Computed values

In2Ga4ScAlO12 in P1 / GGA-PBEsol (remark: doubtful: it includes the strain energy of another functional's geometry) / E_mix (ref. InGa2AlO6 and InGa2ScO6, both Cm): 5.157 meV/atom